According to r²SCAN+rVV10, orthorhombic La5O2Zn2 (space group No. 46) has a formation energy of -1.47 eV/atom.
According to r²SCAN, monoclinic Hg2In3Li3S15Zn7 (space group No. 8) has a formation energy of -0.91 eV/atom.
At the r²SCAN level, cubic CsN2V (space group No. 227) shows a formation energy of -0.96 eV/atom.
At the r²SCAN level, AlPaBr6Cl2 (space group P1) shows a formation energy of -1.59 eV/atom.
At the r²SCAN+rVV10 level, monoclinic CsSe5Ta16Te3 (space group No. 8) shows a formation energy of -0.44 eV/atom.
According to PBEsol, trigonal Cu2GeZn2 (space group No. 164) has a formation energy of 0.00 eV/atom.
At the r²SCAN level, tetragonal VZn (space group No. 129) shows a formation energy of 0.03 eV/atom.
At the r²SCAN level, ZrRhSb (space group Pnma) shows a formation energy of -0.90 eV/atom.
At the HSE06 level, Sc3InS6 (space group R3) shows a formation energy of -1.74 eV/atom.
According to r²SCAN+rVV10, tetragonal HHf2Se (space group No. 129) has a formation energy of -0.84 eV/atom.
According to r²SCAN+rVV10, hexagonal Cd2S2Sb2Se3 (space group No. 186) has a formation energy of -0.42 eV/atom.
At the r²SCAN level, Ca16SmCu31O64 (space group P-1) shows a formation energy of -1.55 eV/atom.